DFT results

At the r2SCAN+rVV10 level, the ligand transfer F* + TiCl4 → Cl* + TiFCl3, which hands Cl to the added Zr atom (originally bonded to 6 F; already with 2 Cl in place of as many F) on β-phase ZrF4(100) with a single added ZrF4 unit (lateral cell area of 1.54 nm²) (remark: this method missed its lab check on barriers; no saddle was found; other bonds change too) shows an activation energy from the adsorbed state of 1.06 eV and an overall activation energy with desorption included, taken as the largest climb from any state to a later one of 1.06 eV. According to HSE06 on r2SCAN geometries, rutile GeO2:F (P42/mnm) with F_O on 3.12% of O sites, 2.2×10²¹ cm⁻³ (periodically doped with neutral impurities, r2SCAN cell parameters from before doping, excluding SOC) (remark: not checked against measurements) has a rigid-band Fermi level above the CBM of the pristine host at the same electron density of 1.595 eV and a density of states at the Fermi energy for a rigid-band model of the pristine host with equal electron density of 2.9e+21 per eV per cm³. According to LC-ωPBE-D3(BJ)/SMD//B3LYP-D4, the Ge–O bond-breaking reaction between HF2⁻ and GeF3-OSi(OH)3 (germanium silicate in the cluster approximation) under aqueous conditions (microsolvated by 3 extra waters, 1 mol/L etchant, associative route) (remark: this method missed its lab check; the change with temperature is unreliable) has a log10 of the reaction rate per bond in 1/s from the Eyring equation at 80 °C with 1 M etchant of 7.5. According to HSE06 hybrid DFT, P on Si's site next to P on Si's site in alpha-quartz SiO2 (P3221) (net spin 0 μB at charge +2 and 1 μB at charge +1) (remark: one charge is never the lowest (negative U); the pair isn't bound at some charges; one vibration describes it poorly; such values missed their lab check) has a Huang–Rhys factor in charge state +2, starting from the geometry of charge state +1 of 94, a ħΩ (charge +2, +2/+1 configuration coordinate) of 38 meV and a ħΩ (charge +1, +2/+1 configuration coordinate) of 35 meV.